* NaBeN (#194): MACE-MPA-0 (machine-learned potential) formation energy from the elements -0.52 eV atom⁻¹
* ScV3O6 (R3): OFR2 density of states within about 0.4 eV of the Fermi energy 0.508 states/eV per atom, spin polarization ratio near the Fermi energy 98.12 %, largest on-site spin moment 1.877 μB
* La$_6$MoO$_{12}$ (#148), +0.75% isotropic strain within the (10$\bar{1}$0) plane: PBEsol lowest Γ-point phonon frequency excluding acoustic modes (imaginary reported as negative) 81.50 cm-1, mean electronic dielectric constant ε$_∞$ 5.027, polarization-averaged long-wavelength refractive index 2.242
* Cd$_5$ZnSe$_3$STe$_2$ (#8): rev-vdW-DF2 V/N 30.1 Å³ per atom
* Cd$_4$Zn$_3$S$_6$Se (#160), P = 4 GPa: r²SCAN V/N 22.0 Å³ per atom
* ScZrSnC (#187): r2SCAN+SOC density of states within about 0.2 eV of the Fermi energy 0.317 states/eV per atom
* Cs2RbSbF6 (Fm-3m): HSE06 lowest Γ-point phonon frequency excluding acoustic modes (imaginary reported as negative) -80.55 cm-1
* Ba$_3$B$_2$Ti$_3$O$_{12}$ (#189), (0001) biaxial strain, ε$_∥$ = +1.6%, ε$_⊥$ = 0: HISS calculated band-gap energy 4.41 eV
* MoRu$_2$Zn (#225), P = 10 GPa: HSE06 density of states within about 0.2 eV of the Fermi energy 0.110 states/eV per atom
* H$_6$S$_2$IBr (#160): PBEsol+D3(BJ) (remark: doubtful: it relaxed to a cell whose proportions differ from the given one's by over 8%) calculated band-gap energy 3.99 eV
* Sr$_2$CaBN$_3$ (#123): BEEF-vdW (remark: without LO-TO splitting) highest-frequency Γ mode without LO–TO splitting 1663 cm-1
* LiPtGa (#194): HSE06 V/N 14.6 Å³ per atom
* Sr$_4$AsSbBr$_2$ (#10): r²SCAN direction-averaged hole mass m$_h$ (harmonic mean) 0.603 m_0
* AuInSn (#46): r2SCAN+rVV10 calculated band-gap energy 0.00 eV
* TaWGe2Si2 (Cmmm): MS-PBEl density of states within about 0.2 eV of the Fermi energy 0.245 states/eV per atom
* Ba$_3$Mg$_3$SbAs$_2$H$_3$ (#146): PET-OMAD-S (machine-learned potential) V/N 22.8 Å³ per atom
* Sr$_3$ZnGe$_3$Si$_2$ (#189): rev-vdW-DF2 density of states within about 0.2 eV of the Fermi energy 0.328 states/eV per atom
* Ba$_2$Zn$_3$ (#12): r²SCAN density of states within about 0.4 eV of the Fermi energy 0.661 states/eV per atom
* Pd$_2$PtAg (#123): PBEsol+SOC (remark: without LO-TO splitting) highest-frequency Γ mode without LO–TO splitting 205 cm-1
* Ta5Ge (P2/m): HSE12s V/N 17.5 Å³ per atom
* Ti2SbP (P63/mmc), on the lattice of Zr2SbP: PBEsol (remark: doubtful) intrinsic resistivity at 300 K 55.5 μΩ-cm
* HfAg2Au (I4/mmm): PBEsol formation energy from the elements -0.17 eV atom⁻¹
* TaMo$_8$ (#139): r²SCAN lattice parameter a 9.498 Å, unit-cell parameter c 3.165 Å, density 11.03 g/cm3, mean NN distance 2.718 Å, minimum distance from Ta to its nearest neighbors 2.767 Å, longest Ta bond length in the first coordination shell 2.767 Å
* ordered TaSi$_{0.75}$Ge$_{0.25}$S (#121): SCAN density of states within about 0.4 eV of the Fermi energy 0.384 states/eV per atom
* Ni$_2$PdO$_4$ (#65): r²SCAN largest on-site spin moment 1.623 μB
* ordered Sn$_{0.125}$Si$_{0.375}$Ge$_{0.5}$ (#160): PBEsol (remark: without LO-TO splitting) highest-frequency Γ mode without LO–TO splitting 392 cm-1
* NbSiAs (#129), in the NbSiSb lattice: r²SCAN mean NN distance 2.710 Å, average distance from the As site to its 9 nearest neighbors 3.026 Å
* Ag$_3$SO$_4$F (#215): HSE06 formation energy from the elements -1.03 eV atom⁻¹
* Ga$_2$AlBSb$_4$ (#156): LDA (remark: without LO-TO splitting) highest-frequency Γ mode without LO–TO splitting 532 cm-1
* Hf2Nb2Ga (I4/mmm): PBEsol V/N 18.4 Å³ per atom
* NaAg$_4$Br$_5$ (#139), (001) biaxial strain, ε$_∥$ = +1.6%, ε$_⊥$ = 0: GFN1-xTB (tight binding) energy relative to the unstrained structure 3.985 meV/atom, average in-plane normal stress (+ tensile, − compressive) 1.522 GPa
* TiAl3-type TaNi$_3$, -1.2% isotropic strain within the (001) plane: r²SCAN perpendicular strain ε$_⊥$ along the (001) normal 1.183 %